First-principles data

Mg_6 cluster on Ru(0001) with a 1/4 ML (2×2) O overlayer in hcp hollow sites, energetically preferred flat adsorption geometry by r2SCAN+rVV10 (remark: the slab's magnetism may be an artefact) => shortest Mg-Mg distance in the cluster 2.95 Å, minimum distance to surface O atoms 1.96 Å, sum of the Bader charges of the cluster atoms 7.11 e, net spin magnetization of the cluster by Hirshfeld partitioning 0.0 μ_B, cluster–support adhesion energy, E_adh (gas-phase cluster fixed in the adsorbed geometry as reference, positive for binding) 12.98 eV